Computed values

With GW (G₀W₀@r²SCAN), we obtain for GaAgSO in P1 (P1 order with 55% unlike pairs) (remark: doubtful: a label or description may not fit the structure that was computed) a photon energy at which the absorption coefficient reaches 10 μm⁻¹ of 3.669 eV, a reflectance at 589 nm of 17.20 %, an index of refraction at 589 nm of 2.417, an extinction coefficient at 589 nm of 0.002, an index of refraction at 193 nm of 2.378 and an extinction coefficient at 193 nm of 1.134. With MEAM (force field), we obtain for Ni₅Ti in Cmmm a bulk modulus K of 164 GPa.